* Cd$_4$HgS$_4$Te (Imm2, No. 44), ε$_{biax}$ = -2% in the (001) plane: Stillinger-Weber (force field) lowest optical phonon frequency at Γ (imaginary shown as negative) 49.90 cm⁻¹
* SrBaAsCl (R3m, No. 160): GGA-PBEsol lowest optical phonon frequency at Γ (imaginary shown as negative) 84.61 cm⁻¹
* V-Mn-Ir-Ni compound VMnIrNi (Pmmm, No. 47), uniaxial [100] strain of +1%: GGA-PBEsol (remark: doubtful) lowest optical phonon frequency at Γ (imaginary shown as negative) 153.5 cm⁻¹
* Au-Ag-Zn-Cd compound Au$_4$Ag$_2$ZnCd (I4/mmm, No. 139), uniaxial [110] strain of +2%: GGA-PBEsol lowest optical phonon frequency at Γ (imaginary shown as negative) 55.72 cm⁻¹
* In$_6$P$_4$SbAs (Cm, No. 8), ε$_{biax}$ = -1.5% in the (010) plane: SevenNet-0 (machine-learned potential) lowest optical phonon frequency at Γ (imaginary shown as negative) 38.67 cm⁻¹
* Si$_2$Te (Cmcm, No. 63), under 4 GPa: r2SCAN+rVV10 lowest optical phonon frequency at Γ (imaginary shown as negative) 31.05 cm⁻¹
* strontium indium oxide Sr$_3$InO (Pm$\bar{3}$m, No. 221), ε$_{biax}$ = -2% in the (001) plane: HSE03 lowest optical phonon frequency at Γ (imaginary shown as negative) 78.92 cm⁻¹
* iron ruthenium rhodium germanide FeRuRhGe (F$\bar{4}$3m, No. 216): DFT-LDA lowest optical phonon frequency at Γ (imaginary shown as negative) 198.9 cm⁻¹
* Cr-Au compound CrAu$_5$ (P2/m, No. 10): GGA-PBEsol (remark: not the ground state; doubtful: it relaxed to a cell whose proportions differ from the given one's by over 8%) lowest optical phonon frequency at Γ (imaginary shown as negative) 67.50 cm⁻¹
* Y3InN (Pm-3m), +2.25% biaxial strain in the (001) plane, other dimensions held: HSE06 hybrid DFT lowest optical phonon frequency at Γ (imaginary shown as negative) 103.5 cm⁻¹
* Ti-Nb-Mo-Cu compound TiNbMoCu$_5$ (P4/mmm, No. 123): PET-OMat-S (machine-learned potential) lowest optical phonon frequency at Γ (imaginary shown as negative) 128.2 cm⁻¹
* rubidium potassium sulfide RbKS$_5$ (Cm, No. 8), at the lattice parameters of RbKSe$_5$: GGA-PBEsol lowest optical phonon frequency at Γ (imaginary shown as negative) 34.94 cm⁻¹
* Mo-Ru-Ni compound MoRu$_2$Ni (P$\bar{6}$m2, No. 187): GGA-PBEsol lowest optical phonon frequency at Γ (imaginary shown as negative) 108.1 cm⁻¹, ab-plane electron-phonon resistivity at room temperature 22.87 μΩ cm, ρ$_{ph}$(300 K) along c 29.84 μΩ cm, electron-phonon coupling strength λ 0.727, mean free path of electrons at room temperature 2.672 nm
* HfIrGa (F-43m): vdW-DF2 lowest optical phonon frequency at Γ (imaginary shown as negative) 101.0 cm⁻¹
* Sc-Rh-Al-Sn compound Sc$_3$RhAl$_3$Sn$_2$ (P$\bar{6}$2m, No. 189): PET-OMat-S (machine-learned potential) lowest optical phonon frequency at Γ (imaginary shown as negative) 106.5 cm⁻¹
* rhombohedral NaRuF6 (#148), biaxial ε∥ = +1%, (0001) plane: GGA-PBEsol (remark: doubtful: two programs disagree under PBEsol) lowest optical phonon frequency at Γ (imaginary shown as negative) 37.89 cm⁻¹
* Ti$_2$Pt$_2$Cu$_2$InAl (P$\bar{4}$m2, No. 115): GGA-PBEsol lowest optical phonon frequency at Γ (imaginary shown as negative) 27.82 cm⁻¹
* Ni-Au-Sn compound Ni$_3$AuSn$_2$ (P$\bar{3}$m1, No. 164): HSE06 hybrid DFT lowest optical phonon frequency at Γ (imaginary shown as negative) 62.50 cm⁻¹
* ordered Cd$_{0.875}$Hg$_{0.125}$Se (P3m1, No. 156): PET-MAD-S 1.6 (machine-learned potential) lowest optical phonon frequency at Γ (imaginary shown as negative) 16.35 cm⁻¹, isotropic average of the lattice thermal conductivity tensor at room temperature 2.204 W/(m·K), phonon thermal conductivity κ$_{ph}$ in the plane normal to c at room temperature 2.412 W/(m·K), phonon thermal conductivity along the c-axis at room temperature 1.787 W/(m·K), mean phonon thermal conductivity κ$_{ph}$ at room temperature, excluding phonon-isotope scattering 2.229 W/(m·K)
* strontium hafnium selenide (P$\bar{1}$, No. 2), at the lattice parameters of BaHfSe$_3$: HSE06 hybrid DFT lowest optical phonon frequency at Γ (imaginary shown as negative) 23.94 cm⁻¹
* SrNbNO$_2$ (I4cm, No. 108), uniaxial [110] strain of -0.5%: r2SCAN meta-GGA lowest optical phonon frequency at Γ (imaginary shown as negative) 74.15 cm⁻¹
* LaFBr$_2$ (P6$_3$/mmc, No. 194): rVV10 lowest optical phonon frequency at Γ (imaginary shown as negative) 20.94 cm⁻¹
* lithium strontium silver oxide LiSr$_2$AgO$_4$ (P4/mmm, No. 123), uniaxial [001] strain of -3%: GGA-PBEsol lowest optical phonon frequency at Γ (imaginary shown as negative) 111.6 cm⁻¹
* barium iron oxide BaFeO$_3$ (Pm$\bar{3}$m, No. 221), ε$_{biax}$ = -0.75% in the (001) plane: HSE06 hybrid DFT lowest optical phonon frequency at Γ (imaginary shown as negative) 110.9 cm⁻¹
* Sb$_3$Ga$_2$N$_4$As (R3m, No. 160), at the lattice parameters of In$_3$Ga$_2$N$_4$As: GGA-PBEsol lowest optical phonon frequency at Γ (imaginary shown as negative) -78.93 cm⁻¹
* Cs2KCuF6 (Fm-3m), -0.8% biaxial strain in the (111) plane: HSE12 lowest optical phonon frequency at Γ (imaginary shown as negative) 64.12 cm⁻¹
* Ru-Rh-Pt-Al compound RuRhPt$_4$Al$_6$ (I4/mmm, No. 139): r2SCAN meta-GGA lowest optical phonon frequency at Γ (imaginary shown as negative) 55.34 cm⁻¹
* Mg-Sc-Zn compound MgScZn$_4$ (Pmmm, No. 47): HSE06 hybrid DFT lowest optical phonon frequency at Γ (imaginary shown as negative) 75.16 cm⁻¹
* FrK3I4 (Cmmm): PET-MAD-S 1.6 (machine-learned potential) lowest optical phonon frequency at Γ (imaginary shown as negative) 22.93 cm⁻¹
* SnSeTe (P$\bar{3}$m1, No. 164): rVV10 lowest optical phonon frequency at Γ (imaginary shown as negative) 33.41 cm⁻¹
* MgZn$_4$S$_3$Se$_2$ (R3m, No. 160), uniaxial [1$\bar{1}$00] strain of +1.2%: r2SCAN meta-GGA lowest optical phonon frequency at Γ (imaginary shown as negative) 40.26 cm⁻¹
* Ag$_3$TaS$_3$Se (R3m, No. 160): PET-OMat-S (machine-learned potential) lowest optical phonon frequency at Γ (imaginary shown as negative) 42.20 cm⁻¹, isotropic average of the lattice thermal conductivity tensor at room temperature 2.140 W/(m·K), phonon thermal conductivity κ$_{ph}$ in the plane normal to c at room temperature 2.073 W/(m·K), phonon thermal conductivity along the c-axis at room temperature 2.274 W/(m·K), mean phonon thermal conductivity κ$_{ph}$ at room temperature, excluding phonon-isotope scattering 2.146 W/(m·K)